Simulation summary

clean Si(001)-(2×1) surface, band of the Si-H stretch of SiH2 bonded to Cl and Ge (2 modes per cell) at the reacting site after the step SiH3Cl(g) → SiH2Cl* + H* (at the two atoms of one dimer (bare Si and bare Ge)), cell covering 2.4 square nanometres | r2SCAN+rVV10 (remark: the product may have lower forms) | lowest harmonic frequency in the band: 2197 cm-1 | highest harmonic frequency in the band: 2231 cm-1
α-cristobalite SiO2(101) with a single-silanol density of 4.9 nm⁻², band of the rock of CH3 bonded to N (mixed with the antisymmetric N-C stretch of CH3 bonded to N; the lower in wavenumber of 2 such; 10 modes per cell) at the reacting site after the step Al-O-H* + Hf(NMe2)4 → Al-O-Hf(NMe2)3* + HNMe2 (earlier: AlMe3 monomer binds at O-H and loses Me as CH4, then H2O replaces the grafted group's Me with OH, releasing CH4 (twice)), cell covering 1.6 square nanometres | r2SCAN+rVV10 (remark: such values missed their lab check in r2SCAN+rVV10; the product may have lower forms) | lowest harmonic frequency in the band: 1064 cm-1 | highest harmonic frequency in the band: 1151 cm-1